Simulation summary

We ran r2SCAN on an O atom (neighbours Ga at 1.88 Å (which has 5 O), Zn at 2.08 Å (4 O), In at 2.12 Å (5 O), Zn at 2.44 Å (5 O)) in glassy InGaZnO₄ (defect-free, melt-quenched sample 7) (remark: not checked against measurements; a learned potential made the glass) and found that its initial-state O 1s binding energy relative to the average for oxygen in the defect-free film is -0.17 eV.